We ran GGA-PBEsol on AlAuMn₂ (Pmmm) (remark: without LO-TO splitting) and found that its highest optical phonon frequency at Γ is 304 1/cm.
We ran GGA-PBEsol on Br₂Cl₃K₅ (Immm) (remark: without LO-TO splitting) and found that its highest optical phonon frequency at Γ is 167 1/cm.
When Cu2InAlO4 (P-3m1) is calculated with GGA-PBEsol (remark: without LO-TO splitting), the highest optical phonon frequency at Γ is 754 1/cm.